Crystal  Space group  Case  Method  Result
Ca2HfO4 (calcium hafnium oxide)  Pbca  -  HSE06  theoretical smallest direct band-gap energy Eg,dir 6.16 eV
Ba2PdGe3 (barium palladium germanide)  Fmmm  (111) slab  PBEsol  work function 3.18 eV
MgTeO4  P21/c  -  r2SCAN+rVV10  mean atomic volume 11.1 Å³ per atom
Cd3(AsO4)2 (cadmium arsenate)  P21/c  -  G0W0 with spin-orbit coupling  theoretical electronic band gap 4.20 eV